crystal, case, functional, remark, result
a-InGaZnO4, "Ga atom (bonded to 4 O at 1.82 to 1.89 Å), defect-free quenched configuration #4", r2SCAN with semicore states, such values missed their lab check; a learned potential made the glass, quadrupole coupling C_Q of ⁷¹Ga -13.6 MHz
amorphous In-Ga-Zn-O (In:Ga:Zn = 1:3:2), "Ga atom (bonded to 4 O; 3.74 Å from the defect) at an O vacancy holding one H (charge +1; as H on metal; the missing O was bonded to 2 Ga and 1 Zn; nearest metals Ga at 2.0 Å, Ga at 2.0 Å, Zn at 2.9 Å, Ga at 3.2 Å and Ga at 3.3 Å)", LAK on r2SCAN geometries, such values missed their lab check; a learned potential made the glass, quadrupole coupling C_Q of ⁷¹Ga -8.0 MHz
a-Ga2O3, "Ga atom (neighbours O at 1.90, 1.92, 1.95 and 1.98 Å; H at 1.57 Å; nearest metal Ga at 2.83 Å; 1.57 Å from the defect) at interstitial H (charge -1; as H on metal; nearest metals Ga at 1.6 Å, Ga at 2.3 Å, Ga at 2.6 Å, Ga at 2.7 Å and Ga at 3.1 Å)", LAK on r2SCAN geometries, such values missed their lab check; a learned potential made the glass; usually not the lowest form at this charge; includes a lasting rearrangement of the glass, quadrupole coupling C_Q of ⁷¹Ga -25.8 MHz; field-gradient asymmetry η 0.71
amorphous In-Ga-Zn-O (In:Ga:Zn = 2:1:2), "Ga atom (bonded to 4 O; 3.46 Å from the defect) at interstitial H (charge +1; as a hydroxyl; nearest metals Ga at 2.3 Å, Zn at 2.4 Å, Ga at 2.5 Å, Ga at 2.9 Å and In at 3.3 Å)", HSE06 on r2SCAN geometries, such values missed their lab check; a learned potential made the glass; includes a lasting rearrangement of the glass, quadrupole coupling C_Q of ⁷¹Ga -10.5 MHz